DFT results

| crystal | system | functional | remark | segregation energy at the most stable site, relative to a substitutional site in bulk CoSi (negative = favorable segregation) [eV] |
|---|---|---|---|---|
| P_Si substitutional defect at the coincidence-site interface of B20-type CoSi(001) and Ti-terminated TiN(111) | 1.15 nm² of interface per solute atom, surface cell ratio 6:15, relative rotation 0°, residual TiN strain 1.5% / -2.4% | DFT-r2SCAN | not checked against measurements; an idealized interface, with no sites tried inside the TiN; the host has moments that may be an artifact; the interface was relaxed in a higher electronic state | -0.94 |